First-principles data

Compound, Space group, Case, Method, Remark, Result
ordered Ba0.5Sr0.5SbO2Cl, No. 38, -, DFT-PBEsol, -, atomic volume 19.4 A^3/atom
CsMgCuSe2, No. 67, -, DFT-PBEsol, -, average high-frequency dielectric constant 5.119; orientationally averaged refractive index in the long-wavelength limit 2.263
Ag2HgGeS4, No. 121, "biaxially strained by -3% in the (001) plane, cell otherwise fixed", PET-OMAD-S (machine-learned potential), without LO-TO splitting, top zone-centre optical mode 397 cm-1
RbHg4P2Bi, R-3m, -, DFT-r2SCAN, -, atomic volume 28.9 A^3/atom